Computed values

bare Ir(111), surface Ir atom (bonded to 9 Ir, and to N of the adsorbate; 0.2 Å above the adsorbate-free surface's top heavy atom; one of 3 alike) beside intact adsorbed HfCp(NMe2)3, coverage 0.98 per nm² | r2SCAN+rVV10 | Ir-Ir bond length (min) 2.70 Å | longest Ir–Ir bond length 2.84 Å | bond length between surface Ir and adsorbate N 2.19 Å